BHI₂ on Mo(110) by r2SCAN+rVV10//rev-vdW-DF2 (remark: the same calculation in rev-vdW-DF2 missed its lab check; some starts fell apart, so it may be short-lived) → adsorption energy (negative if bound) -1.55 eV, formation energy (against HI(g), BH3(g) and H2(g)) -2.80 eV
clean ruthenium (0001) surface, reaction IiPr → C9H15N2* + H* (by C-H scission; IiPr = 1,3-diisopropylimidazol-2-ylidene), 10 Pa gas pressure, 1.01 nm² cell by transition-state theory on r2SCAN+rVV10 (remark: this method missed its lab check on sticking probabilities; crowded by its periodic images) → Arrhenius activation energy of the reaction from the adsorbed state (250 °C) 0.52 eV, log10 of the prefactor of the reaction from the adsorbed state in s⁻¹ (250 °C) 13.2, log10 of the rate constant of the reaction from the adsorbed state in s⁻¹ (250 °C) 8.2, log10 of the reverse rate constant in s⁻¹ (250 °C) 5.8, log10 of the reaction probability per collision (250 °C) 0.0
gas-phase reaction Zr(vinyl)(OMe)3 → ZrH(OMe)3 + C2H2 by PBE0-D3(BJ) (remark: not checked against measurements) → reaction enthalpy at 298 K 195.8 kJ/mol, reaction entropy at 298 K and 1 bar 132 J/(mol K)
Si₀.₅Ge₀.₅(100)-(2×1), with one Cl on each dimer atom, etch step (*Si)2(*SiCl)GeCl + Cl2(g) → (*Si)2GeCl2 + *SiCl2 (Cl2 breaking the Ge-Si dimer bond), site with one Ge atom initially bonded to one Cl (2.16 Å) and three Si (2.40, 2.41, 2.46 Å), 1.22 nm² surface cell by HSE06-D3(BJ)//r2SCAN+rVV10 with a ωB97M-V cluster correction (remark: r2SCAN+rVV10 missed its lab check on barriers; a lower path may exist; one random arrangement of the alloy) → activation barrier (from the adsorbed state) 1.92 eV, transition-state energy (relative to the separated reactants) 1.74 eV, reverse barrier 3.44 eV, overall barrier (largest rise from any state to a later one) 1.92 eV